Calculated properties

tetragonal TiVRu$_2$Si$_4$ (P4/mmm) / PBEsol / density of states within about 0.2 eV of the Fermi level: 0.591 states/eV per atom / shear modulus (Hill average): 63.53 GPa / Young's modulus (Hill average): 173.0 GPa / elastic constant C11: 307.9 GPa / elastic constant C12: 165.9 GPa / elastic constant C13: 154.0 GPa
BAl3AsSb3 (R3m) / PBEsol / volume: 24.7 Å³ per atom